Calculated properties

Within optB88-vdW, BaPbS2 [No. 6] is found to have an electron effective mass m* of 0.29 m_e.
Within DFT-LDA, Pb2Sn2ZnTe5 [No. 156] is found to have an average volume per atom of 31.1 A^3/atom.
NiCu [No. 141] was studied in r2SCAN meta-GGA, where its electronic DOS in a window of about ±0.2 eV centered on the Fermi energy equals 1.309 states/eV per atom, its average v_F equals 1.754 10⁵ m/s, its Drude plasma energy ħω_p averaged over directions equals 3.964 eV, its in-plane Drude plasma frequency equals 4.141 eV, its ω_p ∥ c equals 3.583 eV and its direction-averaged ρλ equals 11.66 10⁻¹⁶ Ω m².
Within SCAN, Be2CdS2Se [No. 36] (remark: doubtful: it includes the strain energy of another functional's geometry) is found to have an E_form of -1.00 eV atom⁻¹.
Within GAM, BeCdHg2Te4 [No. 82] is found to have a G_H of 15.26 GPa, an E_VRH of 39.40 GPa, a maximum phonon frequency at Γ (simulation cell) of 386.5 cm^-1, a BeCd3Te4–BeHg3Te4 mixing energy (I-42m endmembers as reference) of 0.610 meV atom⁻¹, a ν (Hill average) of 0.291 and a polycrystalline longitudinal sound velocity of 2.889 km/s.
Within HSE06+D3(BJ), SbS2 [C2/m] (+0.5% biaxial strain in the (001) plane) is found to have an average volume per atom of 21.8 A^3/atom.
Within DFT (PBEsol), ordered Hf0.5Ti0.5Sn [No. 123] (lattice parameters set to HfTiAl2 values) is found to have a resistivity–mean free path product in the basal plane of 11.63 10⁻¹⁶ Ω m² and a ρλ product along [001] of 11.76 10⁻¹⁶ Ω m².
α-quartz SiO2 ((0001) in-plane biaxial strain of -2%) was studied in r2SCAN meta-GGA, where its out-of-plane strain ε_⊥ for the (0001) orientation equals 0.512 %.